Simulation summary

CuMgRbS2 in #67; PBEsol; average high-frequency dielectric constant 4.548; direction-averaged n(0) 2.133